silicon, nearest-neighbor C_{i}–Sb_{Si} pair, defect charge -1, Cs point symmetry | HSE06 at r2SCAN's lattice | C–Si separation averaged over 3 neighbours of the defect's carbon atom (64-site supercell, single-k-point sampling): 1.778 angstrom
W(CO)6 adsorbed on bare monoclinic ZrO2(-111), coverage 0.75 per nm², intact | r2SCAN+rVV10 | adsorbate net charge from Bader analysis: -0.20 e | ΔE_vac on adsorption: 0.56 eV
adsorbate-free Ir (111) facet, Mo atom (in F5Mo; bonded to 5 F, and to Ir of the surface) of the adsorbed product of the step MoF6 → MoF5* + F*, at a coverage of 0.98/nm² | r2SCAN+rVV10 (remark: the product may have lower forms) | shortest Mo–F bond length: 1.84 angstrom | distance from Mo to its farthest bonded F neighbor: 2.16 angstrom | adsorbate–surface Mo–Ir bond length: 2.32 angstrom | z coordinate relative to the highest non-hydrogen atom of the slab without adsorbate: 2.5 angstrom
HfO2 (space group Pca21), Al on Hf's site next to N on O's site, in its lowest form at each charge | HSE06 hybrid DFT (remark: not checked against measurements) | trace of the relaxation volume tensor for q = -1, E_F at the VBM: -0.8 Å3 | relaxation volume for q = -1, E_F at the CBM: -2.2 Å3
3C-SiC:N (F-43m, [N] = 1.5×10²¹ cm⁻³, 3.12% of Si sites), ordered doping, neutral 3m-symmetry centers, lattice parameters constrained to undoped r2SCAN values, excluding spin-orbit coupling | r2SCAN meta-GGA (remark: not checked against measurements) | dopant scattering strength for electrons 0.00 eV from the band edge at scattering vector 1.44 Å⁻¹, as rms matrix element times cell volume: 24 eV Å³
the gas-phase dissociation RhCl(PF3)⁻ → RhCl⁻ + PF3 | ωB97M-V//ωB97X-D3(BJ) (remark: not checked against measurements; spin-contaminated) | ΔE of dissociation at 0 K: 3.16 eV
gaseous MoF4(OH) | ωB97M-V//PBE0-D3(BJ) | ground-state multiplicity: 2
gas-phase EI fragmentation GeH2FCl + e⁻ → [GeH2Cl]⁺ + F + 2e⁻ | CCSD(T)//ωB97X-D3(BJ) (remark: not checked against measurements) | E_th (thermochemical, 0 K): 13.41 eV
reaction NiPr(g) + e⁻ → (CH3)2CN⁻(g) + H(g), parent molecule: isopropylnitrene | r2SCAN-D4//ωB97X-D3(BJ) (remark: not checked against measurements) | E_th (thermochemical, 0 K): 0.81 eV
Mg/Ti co-doped zinc-blende Al0.67Sc0.33N (8.33% Mg and 8.33% Ti, as fractions of cation sites), 0 GPa, Al24Sc16Ti4Mg4N48 quasirandom supercell, single configuration | DFT (PBEsol) (remark: not checked against measurements) | cell length a: 4.576 angstrom
AlMe3 adsorbed on α-cristobalite SiO2(101) with 4.9 single silanols per nm², coverage 0.61 per nm², intact | r2SCAN+rVV10 (remark: this method missed its lab check; counts from the monomer, though the vapour can be largely dimers) | electronic adsorption energy ΔE_ads, exothermic negative: -1.14 eV
NiAl(110)/Ru(0001) coincidence interface containing interstitial hydrogen, 1 solute per 0.93 nm², 8:15 surface unit cell match, twist angle 30°, Ru strain -0.2% and -2.2% | r2SCAN meta-GGA (remark: not checked against measurements; an idealized interface, with no sites tried inside the Ru) | ground-state-site segregation energy from an interstitial site in bulk NiAl (negative if energetically favourable): -0.60 eV